Mo3SeS5, 2D sheet
functional: HSE06
remark: doubtful
ionization energy: 6.38 eV

ilmenite-type LiNbO3(0001), film 18.9 angstroms in thickness
functional: PBEsol
ionization energy: 6.75 eV

monoclinic ordered Sn0.5Ge0.5O2(010) in P21/c, no. 14, film 5.0 angstroms in thickness
functional: PBE
ionization energy: 7.60 eV

α-PbF2(010) in Pnma, no. 62, film 7.7 angstroms in thickness
functional: RPBE
ionization energy: 6.43 eV